Computed values

Crystal	Space group	Functional	Remark	Incompressibility [GPa]
Au<sub>2</sub>N<sub>2</sub>C<sub>2</sub>SO	Pm	r²SCAN+D3(BJ)	-	16
LaHSe<sub>2</sub>	P2<sub>1</sub>/m	SevenNet-0 (machine-learned potential)	doubtful: the cell is unstable against strain in DFT	26
AuCuIn2O4	P-6m2	DFT (PBEsol)	-	136
W<sub>5</sub>Ag	Cmmm	hybrid DFT (HSE06)	-	282